First-principles data

SnHgK2Se4 in I-42m / HISS / calculated smallest direct gap 2.807 eV
ordered CaLi4As0.5P1.5 in Pm / LMBJ (remark: doubtful) / mean electron mass 0.51 electron masses
IrZnIn2 in P63/mmc, (0001) surface, 8.6 Å film / HSE06 / calculated band gap 0.00 eV
PdNb6Ta5 in Immm, V(Ta)[0] defect (site 2 of 3), 24-atom cell, μi = μi(pure element) / PBEsol (remark: doubtful: it relaxed to a cell whose proportions differ from the given one's by over 8%) / defect formation energy 2.54 eV